First-principles data

SnGeSSe in Pm, No. 6, neutral tin vacancy (VSn) (site 3 of 4), 32-atom supercell, elemental reference states
functional: rev-vdW-DF2
remark: doubtful
E_form: 1.96 eV

EuFe2P2 in I4/mmm, No. 139, neutral phosphorus vacancy (VP), 25-atom supercell, elemental reference states
functional: PBEsol
E_form: 4.92 eV